First-principles data

- Ca5 Mn1 Se6 [C2/m, #12]: r2SCAN+rVV10 magnetic moment 0.00 μB/atom
- Cr1 Se4 Zr1 [P2/m, #10]: r2SCAN+rVV10 magnetic moment 0.39 μB/atom
- Dy2 O6 Rb3 Tm1 [C2/m, #12]: r²SCAN volume 16.8 Å³/atom
- Cu4 Ho3 Sn4 [Immm, #71]: r²SCAN mean Bader basin volume (Ho) 17.3 Å³, mean Bader basin volume (Cu) 16.1 Å³, mean Bader basin volume (Sn) 26.6 Å³
- Ca1 Cs4 F12 Mn3 [Im-3m, #229]: r2SCAN+U largest spin moment within a sphere 4.26 μB
- Sc4Co2RuSn [R-3m]: r²SCAN shear modulus 56.3 GPa, Young's modulus 142 GPa, Poisson ratio 0.26, density 6.03 g/cm³, hydrostatic bulk modulus 99.7 GPa, universal anisotropy index 0.21
- tetragonal TlInTe₂: HSE06 computed least direct gap 1.08 eV, computed band gap with spin-orbit coupling 0.84 eV, computed least direct gap with spin-orbit coupling 0.87 eV [lab value: band gap = 0.86 eV (indirect)]
- Gd1 O6 Sr2 Ta1 [P2₁/c, #14]: r²SCAN quadrupole coupling size (Gd) 110 MHz, highest NQR line (Gd) 55.7 MHz, field gradient Vzz (Ta) 3.89 ×10²¹ V/m², field gradient's asymmetry (Ta) 0.72, quadrupole coupling size (Ta) 299 MHz, highest NQR line (Ta) 60.4 MHz
- La2CuZn4Ge3 [P-4m2]: r²SCAN mean Bader basin volume (La) 22.4 Å³, mean Bader basin volume (Cu) 16.8 Å³, mean Bader basin volume (Zn) 15.6 Å³, mean Bader basin volume (Ge) 22.3 Å³
- BaMn(SO4)2 [P321]: r2SCAN+U magnetisation 0.34 T
- Ag1 Au2 Ga2 Sr1 [P-3m1, #164]: r²SCAN absorption of a small sphere in water (400 to 700 nm) 21 μm²/μm³, absorption of a small sphere in water (700 to 1350 nm) 3.0 μm²/μm³
- LaMg2Sb2 [P-3m1]: r2SCAN+rVV10 states at the Fermi level per eV per atom of its element (La 5d) 1.27, states at the Fermi level per eV per atom of its element (La 4f) 0.18, states at the Fermi level per eV per atom of its element (Sb 5s) 0.011, states at the Fermi level per eV per atom of its element (Sb 5p) 0.097
- C₉H₅ClN₂OS [P-1, #2]: r2SCAN+rVV10 formation energy -0.01 eV/atom
- Ag1 Pd4 Sn1 [C2/m, #12]: r²SCAN computed band gap 0.00 eV
- Cs1 S8 Ta4 [R-3m, #166]: r2SCAN+rVV10 reflectance (450 nm) 12 %, reflectance (550 nm) 36 %, reflectance (633 nm) 46 %, reflectance (650 nm) 47 %
- Ca1 Cu2 Ga4 Pd1 [R-3m, #166]: r²SCAN interband ε2 (3 eV) 13, interband ε2 (5 eV) 6.9
- Al5 Co1 Ir4 [P4/mmm, #123]: r²SCAN sizes of spin moments (with spin-orbit coupling, Co) 0.84 μB
- Ba4 O12 Po1 Ru3 [C2/m, #12]: r²SCAN electron effective mass 7.10 m_e
- augelite Al₂(PO₄)(OH)₃: r²SCAN electron effective mass 0.50 m_e
- C5HF4N [Pnma]: r2SCAN+rVV10 mean Bader charge (C) 0.77 e, mean Bader charge (H) 0.16 e, mean Bader charge (N) -1.33 e, mean Bader charge (F) -0.68 e
- C14H14CdN2O5S2 [C2/c]: r2SCAN+rVV10 electron effective mass 3.00 m_e
- As2 Rh9 Sn3 Y3 [P-62m, #189]: HSE06 computed band gap with spin-orbit coupling 0.00 eV
- N1 Na5 O4 W1 [Cmc2₁, #36]: r²SCAN shear modulus 38.0 GPa, Young's modulus 95.1 GPa, Poisson ratio 0.25, density 4.20 g/cm³, hydrostatic bulk modulus 63.9 GPa, universal anisotropy index 0.28
- clinoatacamite (Cu₂(OH)₃Cl): r²SCAN energy above hull 0.0 meV/atom, cohesive energy 3.65 eV/atom, density 3.76 g/cm³ [lab value: Cu2(OH)3Cl (atacamite, Pnma): density = 3.8 g/cm³]
- ordered Ga₀.₅Al₀.₅N [P3m1, #156]: r²SCAN bulk over shear modulus 1.67, longitudinal sound speed 8.80 km/s, transverse sound speed 5.08 km/s, mean sound speed 5.64 km/s, Debye temperature 757 K, minimum lattice thermal conductivity 2.1 W/(m K)
- Br8 Cd2 K1 Sb1 [P2/m, #10]: r2SCAN+rVV10 mean Bader basin volume (K) 19.6 Å³, mean Bader basin volume (Cd) 17.7 Å³, mean Bader basin volume (Sb) 20.9 Å³, mean Bader basin volume (Br) 37.3 Å³
- Ag9 Ba1 Ca2 [R-3m, #166]: r²SCAN mean Bader basin volume (Ba) 26.6 Å³, mean Bader basin volume (Ca) 15.4 Å³, mean Bader basin volume (Ag) 23.3 Å³
- δ-NiIn [Pm-3m, #221]: r²SCAN elastic constant (C11) 169 GPa, elastic constant (C12) 121 GPa, elastic constant (C44) 70.3 GPa
- Ir1 O6 Te1 Zn1 [P-31c, #163]: r²SCAN field gradient Vzz (O) -13.8 ×10²¹ V/m², field gradient's asymmetry (O) 0.41, quadrupole coupling size (O) 8.57 MHz, highest NQR line (O) 2.49 MHz
- Cu1 Ho1 Sb2 [P4/nmm, #129]: r²SCAN density 8.71 g/cm³
- scheelite-type RbReO₄: r²SCAN quadrupole coupling size (Re) 130 MHz, highest NQR line (Re) 38.9 MHz, field gradient Vzz (O) 2.81 ×10²¹ V/m², field gradient's asymmetry (O) 0.13, quadrupole coupling size (O) 1.74 MHz, highest NQR line (O) 0.520 MHz
- As1 At1 O5 [Cc, #9]: r²SCAN volume 15.5 Å³/atom